* orthorhombic FePd$_2$Pt$_3$ in Cmmm: r2SCAN iron 3d occupation number per atom 6.4, centroid of the occupied Fe 3d PDOS (E$_F$ = 0) -4.05 eV, palladium 4d occupation number per atom 9.3, centroid of the occupied Pd 4d PDOS (E$_F$ = 0) -2.83 eV, platinum 5d occupation number per atom 9.0, centroid of the occupied Pt 5d PDOS (E$_F$ = 0) -3.33 eV
* orthorhombic Sb$_2$OSe$_2$ in Cmc2$_1$: r2SCAN EFG tensor eigenvalue V$_{zz}$ for O -9.91 ×10²¹ V/m², quadrupole asymmetry parameter for oxygen 0.26, O NQCC (absolute value) 6.13 MHz, highest zero-field quadrupole resonance frequency of the O nuclei 1.81 MHz
* monoclinic UFeH$_6$ in C2/m: r2SCAN conduction-band effective mass 4.30 m0
* hexagonal PdZn$_2$In in P6$_3$/mmc: r2SCAN palladium 4d occupation number per atom 9.4, centroid of the occupied Pd 4d PDOS (E$_F$ = 0) -3.64 eV, zinc 3d occupation number per atom 10, centroid of the occupied Zn 3d PDOS (E$_F$ = 0) -7.55 eV, indium 5s occupation number per atom 1.4, centroid of the occupied In 5s PDOS (E$_F$ = 0) -5.98 eV
* MoSeBr3 in P2/c: r2SCAN+U+rVV10 molybdenum 4d occupation number per atom 4.8, occupied Mo 4d band center relative to the valence band maximum -2.98 eV, selenium 4p occupation number per atom 3.9, occupied Se 4p band center relative to the valence band maximum -3.29 eV, bromine 4p occupation number per atom 5.3, occupied Br 4p band center relative to the valence band maximum -2.11 eV
* orthorhombic NiCu$_3$ in Cmmm: r2SCAN mean Bader atomic volume of nickel 11.4 Å³, mean Bader atomic volume of copper 11.0 Å³
* rhombohedral ordered ZnTe$_{0.2}$Se$_{0.8}$ in R3m: r2SCAN stiffness coefficient c$_{11}$ 106 GPa, stiffness coefficient c$_{12}$ 41.4 GPa, stiffness coefficient c$_{13}$ 35.1 GPa, stiffness coefficient c$_{33}$ 115 GPa, stiffness coefficient c$_{44}$ 25.0 GPa, stiffness coefficient c$_{14}$ -10.0 GPa
* orthorhombic SrPdO$_3$ in C222$_1$: r2SCAN formation energy per atom -1.6 eV/atom